{"compound": "hexagonal SiSn", "space_group": "P6₃mc", "system": "P = 1 GPa", "method": "GGA-PBEsol", "volume strain εV [%]": -1.552}